Formula & Space group & Case & Method & Surface energy [J/m²] \\
\hline
NiHfGeSi (100) surface & Pmn2$_{1}$ & 5.8-Å-thick slab & DFT (PBEsol) & 1.46 \\